When the reaction Sn-O-H* + ZnEt2 → Sn-O-ZnEt* + C2H6 (next cycle's ligand exchange; following O-H* + SnCl4 → O-SnCl3* + HCl and then O-SnCl3* + H2O → O-SnCl2(OH)* + HCl and then O-SnCl2(OH)* + H2O → O-SnCl(OH)2* + HCl and then O-SnCl(OH)2* + H2O → O-Sn(OH)3* + HCl; the grafted Sn is bonded to one O and one OH of the surface) on α-cristobalite SiO2(101) surface with 4.9 single silanol groups/nm² (in-plane supercell area of 1.63 nm²) is calculated with transition-state theory on r2SCAN+rVV10 (remark: this method missed its lab check on barriers; the starting surface has a lower form), the log10 of the rate constant (s⁻¹) for reaction from the adsorbed state at 300 °C is 7.9 and the log10 of the rate constant (s⁻¹) for reaction from the adsorbed state at 400 °C is 8.6.